Calculated properties

| crystal | system | functional | remark | result |
|---|---|---|---|---|
| the gas-phase ligand exchange ReF6 + AlI3 → ReF5I + AlFI2 | - | ωB97M-V//ωB97X-D3(BJ) | not checked against measurements; strong spin-orbit coupling is left out | transition-state enthalpy at 298 K relative to the separated reactants, doublet path, step 2 of 2 -13.1 kJ/mol |
| gas-phase protolysis Ru(C2H5)Cp(CO)2 + H2O2 → Ru(OOH)Cp(CO)2 + C2H6 | - | ωB97M-V//ωB97X-D3(BJ) | this method missed its lab check on activation energies | enthalpy of the singlet transition state for step 2 of 2 relative to the separated reactants at 298 K 60.6 kJ/mol |
| homogeneous gas-phase protolytic reaction between Rh(CH2CHCH2)(CO)2 and PH3 producing Rh(PH2)(CO)2 and CH3CHCH2 | - | PBE0-D3(BJ)//ωB97X-D3(BJ) | the same calculation in ωB97M-V missed its lab check on activation energies | enthalpy of the singlet transition state for step 2 of 2 relative to the separated reactants at 298 K 74.8 kJ/mol |
| gas-phase protolysis Ti(N(CH3)2)3Cp + HI → Ti(N(CH3)2)2CpI + HN(CH3)2 | - | r2SCAN-D4//ωB97X-D3(BJ) | the same calculation in ωB97M-V missed its lab check on activation energies | enthalpy of the singlet transition state for step 2 of 2 relative to the separated reactants at 298 K -89.7 kJ/mol |
| gas-phase protolysis Pt(CH3)2CpI + HI → Pt(CH3)CpI2 + CH4 | - | r2SCAN-D4//ωB97X-D3(BJ) | the same calculation in ωB97M-V missed its lab check on activation energies | enthalpy of the singlet transition state for step 2 of 2 relative to the separated reactants at 298 K 82.0 kJ/mol |
| gas-phase formation of ScBr2F and SiBrF3 from ScBr3 and SiF4 via ligand exchange | - | ωB97M-V//ωB97X-D3(BJ) | not checked against measurements; the saddle lies below the separated products; part of the path wasn't followed, so the barrier may be higher | enthalpy of the singlet transition state relative to the separated reactants at 298 K 6.1 kJ/mol |
| the gas-phase ligand exchange ZrCl4 + BBr3 → ZrBrCl3 + BBr2Cl | - | ωB97M-V//ωB97X-D3(BJ) | not checked against measurements | enthalpy of the singlet transition state for step 2 of 2 relative to the separated reactants at 298 K -3.9 kJ/mol |
| gas-phase formation of MoO(CH3)Cl3 and In(CH3)2Cl from MoOCl4 and In(CH3)3 via ligand exchange | - | r2SCAN-D4//ωB97X-D3(BJ) | not checked against measurements; part of the path wasn't followed, so the barrier may be higher | enthalpy of the singlet transition state relative to the separated reactants at 298 K -17.1 kJ/mol |
| gas-phase formation of MoO2(CH3)Br and In(CH3)2Br from MoO2Br2 and In(CH3)3 via ligand exchange | - | ωB97M-V//ωB97X-D3(BJ) | not checked against measurements; DFT didn't confirm the whole path; part of the path wasn't followed, so the barrier may be higher | enthalpy of the singlet transition state relative to the separated reactants at 298 K -12.3 kJ/mol |
| gas-phase formation of Mo(C2H5)Cl3 and Al(C2H5)2Cl from MoCl4 and Al(C2H5)3 via ligand exchange | - | PW6B95-D3(BJ)//ωB97X-D3(BJ) (ωB97X-V for some structures) | not checked against measurements; a far lower saddle may exist | TS enthalpy at 298 K vs. separated reactants (triplet path, step 2 of 2) -114.2 kJ/mol |
| gas-phase formation of B(CH2CH3)3 and Zn(C2H5)(CH3) from B(CH2CH3)2(CH3) and Zn(C2H5)2 via ligand exchange | - | r2SCAN-D4//ωB97X-D3(BJ) | not checked against measurements | enthalpy of the singlet transition state for step 1 of 2 relative to the separated reactants at 298 K 8.7 kJ/mol |
| gas-phase ligand exchange Rh(C2H4)2(acac) + GeH4 → RhH(C2H4)2 + GeH3OC(CH3)(CHC(CH3)(O)) | acac: acetylacetonate | r2SCAN-D4//ωB97X-D3(BJ) | not checked against measurements; a far lower saddle may exist | enthalpy of the singlet transition state for step 2 of 2 relative to the separated reactants at 298 K 125.5 kJ/mol |
| gas-phase protolysis Ru(CH3)Cp(CO)2 + HBr → RuCpBr(CO)2 + CH4 | - | r2SCAN-D4//ωB97X-D3(BJ) | the same calculation in ωB97M-V missed its lab check on activation energies | enthalpy of the singlet transition state for step 1 of 2 relative to the separated reactants at 298 K 62.7 kJ/mol |
| the gas-phase reaction Ru(C2H5)Cp(CO)2 + Si(OH)(OSiH3)3 → Ru(OSi(OSiH3)3)Cp(CO)2 + C2H6 | second reactant: a molecular model of a lone silanol; surface modeled: silica | PBE0-D3(BJ)//ωB97X-D3(BJ) | not checked against measurements; a lower saddle may exist | enthalpy of the singlet transition state for step 2 of 2 relative to the separated reactants at 298 K 128.0 kJ/mol |
| gas-phase reaction CoCp(CO)2 + SiF(OSiH3)3 → CoF(CO)2 + Si(OSiH3)3(cyclo[CHCHCHCHCH]) | second reactant: a molecular model of a fluoride; surface modeled: silica | PBE0-D3(BJ)//ωB97X-D3(BJ) | not checked against measurements; another of the model's groups binds in the highest saddle, which may lie too low | TS enthalpy at 298 K vs. separated reactants (triplet path, step 1 of 2) 152.5 kJ/mol |
| gas-phase formation of WOClF3 and BCl2F from WOF4 and BCl3 via ligand exchange | - | CCSD(T)//ωB97X-D3(BJ) | not checked against measurements; its basis overbinds saddles with such heavy atoms, so the barrier is probably too low | enthalpy of the singlet transition state for step 1 of 2 relative to the separated reactants at 298 K -1.7 kJ/mol |
| gas-phase oxidative-addition pathway from RhH(PF3)3 + H2 to RhH3(PF3)3 | - | PBE0-D3(BJ)//ωB97X-D3(BJ) | the same calculation in ωB97M-V missed its lab check on activation energies; DFT didn't confirm the whole path | enthalpy of the singlet transition state for step 2 of 2 relative to the separated reactants at 298 K -32.5 kJ/mol |
| gas-phase oxidative-addition pathway from RhCl(CO)2 + GeH4 to RhH(GeH3)Cl(CO)2 | - | r2SCAN-D4//ωB97X-D3(BJ) | the same calculation in ωB97M-V missed its lab check on activation energies | enthalpy of the singlet transition state for step 2 of 2 relative to the separated reactants at 298 K -73.7 kJ/mol |
| gas-phase silylation Pt(CH3)2(cod) + SiHCl3 → Pt(SiCl3)(CH3)(cod) + CH4 | cod: 1,5-cyclooctadiene | PBE0-D3(BJ)//ωB97X-D3(BJ) | not checked against measurements | enthalpy of the singlet transition state for step 1 of 2 relative to the separated reactants at 298 K 48.6 kJ/mol |
| gas-phase formation of RhH(CO)2 and GeH3CH2CHCH2 from Rh(CH2CHCH2)(CO)2 and GeH4 via ligand exchange | - | CCSD(T)//ωB97X-D3(BJ) | not checked against measurements; its basis overbinds saddles with such heavy atoms, so the barrier is probably too low | enthalpy of the singlet transition state for step 1 of 2 relative to the separated reactants at 298 K 0.1 kJ/mol |
| gas-phase oxidative-addition pathway from RhCl(PF3) + GeH4 to RhH(GeH3)Cl(PF3) | - | CCSD(T)//ωB97X-D3(BJ) | the same calculation in ωB97M-V missed its lab check on activation energies; a lower saddle may exist; its basis overbinds saddles with such heavy atoms, so the barrier is probably too low | TS enthalpy at 298 K vs. separated reactants (triplet path, step 2 of 2) 37.2 kJ/mol |
| gas-phase formation of ReHF5 and Al(CH3)2F from ReF6 and AlH(CH3)2 via ligand exchange | - | PW6B95-D3(BJ)//ωB97X-D3(BJ) | not checked against measurements; strong spin-orbit coupling is left out | transition-state enthalpy at 298 K relative to the separated reactants, doublet path, step 2 of 2 -135.9 kJ/mol |
| gas-phase formation of WH3(O)F and BH2F from WH2(O)F2 and BH3 via ligand exchange | - | ωB97M-V//ωB97X-D3(BJ) | not checked against measurements | enthalpy of the singlet transition state for step 2 of 2 relative to the separated reactants at 298 K -88.5 kJ/mol |
| the gas-phase ligand exchange Pt(CH3)2(cod) + GeH4 → PtH(CH3)(cod) + GeH3CH3 | cod: 1,5-cyclooctadiene | r2SCAN-D4//ωB97X-D3(BJ) | not checked against measurements | enthalpy of the singlet transition state for step 2 of 2 relative to the separated reactants at 298 K 115.8 kJ/mol |